{"compound": "ordered InZrSe1.5S1.5", "space_group": "No. 6", "system": "(001) plane strained biaxially by +3%", "method": "HSE06", "near-Fermi-level density of states (DOS, window half-width ≈ 0.2 eV) [states/eV per atom]": 0.586, "ΔE vs. the undeformed cell [meV/atom]": 9.482, "average in-plane normal stress (+ tensile, − compressive) [GPa]": 0.448}
{"compound": "NiZn2Cu4", "space_group": "No. 160", "method": "optPBE-vdW", "near-Fermi-level density of states (DOS, window half-width ≈ 0.2 eV) [states/eV per atom]": 0.430}
{"compound": "ScPtNiCu", "space_group": "No. 47", "method": "HSE06", "near-Fermi-level density of states (DOS, window half-width ≈ 0.2 eV) [states/eV per atom]": 0.178, "Fermi-surface average of vF [10⁵ m/s]": 5.886}
{"compound": "ordered In2S2Se0.5Te0.5", "space_group": "No. 12", "method": "r2SCAN", "near-Fermi-level density of states (DOS, window half-width ≈ 0.2 eV) [states/eV per atom]": 0.392}